Crystal  System  Theory  Remark  Result
bare monoclinic HfO2(-111)  one impact of a neutral 50 eV Ar atom, incident at 30° from the normal, on a line that passes 0.55 Å from Hf 1.2 Å below the top and 1.68 Å from O 0.6 Å below the top, slab at 0 K  r²SCAN molecular dynamics  one trajectory, not a mean  kinetic energy of the atoms that stay (at the run's end, after 323 fs) 7.39 eV; gain in potential energy (at the run's end, after 323 fs) 12.60 eV; energy carried off by the damping that stands for the surrounding solid (at the run's end, after 323 fs) 6.75 eV
amorphous SiO2 with 4.1 Si-CH3 per nm²  one impact of a neutral 5 eV H atom, incident along the normal, aimed at a point 0.1 Å from the highest Si atom, on a line that passes 1.28 Å from H 1.7 Å above the top and 1.40 Å from C 0.8 Å above the top, slab at 0 K  r²SCAN molecular dynamics  one trajectory, not a mean; a learned potential made the glass  kinetic energy of the atoms that stay (at the run's end, after 83 fs) 0.22 eV; gain in potential energy (at the run's end, after 83 fs) 0.27 eV; energy carried off by the damping that stands for the surrounding solid (at the run's end, after 83 fs) 0.01 eV